α-alumina in R-3c, substitutional Sb on the Al site (Sb_Al), charge +1, spin 1/2, about C3 symmetry, nucleus: O with 4 Al at 1.84 to 2.00 Å, 4.2 Å from the atom with the most spin, mean of 3 alike; PBEsol on HSE06 geometries (remark: this charge is never the stable one); isotropic ¹⁷O hyperfine coupling a: -6.78 MHz; axial ¹⁷O hyperfine coupling b (A∥ = a + 2b): -1.42 MHz; net spin on the atom (in its Voronoi cell): 0.009 electrons
bare W(110), reaction C6H13S* → C6H13* + S* at a full inhibitor layer of hexanethiol (bound by HexSH → C6H13S* + ½ H2; 6.1 per nm²), 1.48 nm² cell; r2SCAN+rVV10 (remark: this method missed its lab check on layers' densities and losses; the products may lie far above their lowest places; the reference surface relaxed to a lower form); reaction energy (to the adsorbed products): -0.12 eV